Computed values

Task: estimate the HSE06 on r2SCAN geometries (VASP) result for Be on B's site at the coherent twin boundary on (111) in BP (F-43m) (a rotation twin, charge -1, relative to its site in the bulk on the polar fault's lower-energy side) (remark: not checked against measurements; uncertain by about 0.005 eV from the potential step across the fault).
Answer: relative energy of the site in a hexagonally stacked layer 1.0 Å from the fault centre towards the anion-terminated face -0.027 eV and E_site at d = 1.6 Å from the fault center (cation-face side, cubic layer) -0.049 eV

Q: What does PBEsol on rescaled r2SCAN geometries (VASP) give for substitutional O on the Sb sublattice at an anti-phase boundary on (110) in GaSb (F-43m) (q = +1, with respect to the same defect in the bulk) (remark: not checked against measurements; the charge may not stay on the guest; may be too low, as whole planes slid)?
A: The E_seg (1.2 Å from the fault midplane, coordinated by 3 Ga + 1 Sb) is -0.034 eV and the relative energy of the site adjacent to 4 gallium atoms at a distance of 3.2 Å from the middle of the fault is -0.064 eV.